First-principles data

Formula	Space group	Case	Functional	Remark	Result
RaSr2F6(100)	I4/mmm	thickness t = 6.3 Å	HSE06	-	surface energy σ 0.5 J m-2
ScCu2O4	C2/c	Mg substituting for Sc, 1 in 4	r2SCAN+D3(BJ)-ATM	-	spin polarization P close to the Fermi level 61.85 %; total spin magnetic moment of the cell 2.97 μ_B; maximum spin magnetic moment on a single atom 0.523 μ_B
NbWTe4	P-3m1	Ta substituting for W, 1 in 6	rVV10	-	density of electronic states g(E) within roughly 0.4 eV on either side of the Fermi level 0.605 states/eV per atom
VPt2Se4Te2	C2/m	Te-site S, 1 in every 6 substituted	r²SCAN	-	density of electronic states g(E) within roughly 0.4 eV on either side of the Fermi level 0.334 states/eV per atom; spin polarization P close to the Fermi level 44.06 %; total spin magnetic moment of the cell 3.727 μ_B; maximum spin magnetic moment on a single atom 1.730 μ_B
ordered PbS0.2Te0.8(11-20)	R-3m	thickness t = 9.0 Å	r²SCAN	-	ionization potential 4.9 eV
ScAuAl	P-62c	-	PBEsol	-	atomic volume 18 A^3/atom
ScIn2AlN4	R3m	-	sX-LDA	-	computed min. direct gap 2.424 eV
LaIr(10-10)	P63/mmc	thickness t = 7.7 Å	HSE06	-	computed energy band gap 0.0 eV
TaPt8	I4/mmm	(001) surface, 7.8 Å film	r²SCAN	-	surface energy σ 2.4 J m-2
ZnCrAlS4	Imma	neutral Cr-on-Al antisite, 28-atom supercell	r²SCAN	-	total spin magnetic moment of the cell 15 μ_B; maximum spin magnetic moment on a single atom 2.889 μ_B
NbNi2(10-10)	P63/mmc	thickness t = 8.2 Å	PBEsol	-	surface energy σ 2.6 J m-2
ZnSnBi2	I-42d	-	HSE06	doubtful: it includes the strain energy of another functional's geometry	formation energy from the elements 0.0 eV per atom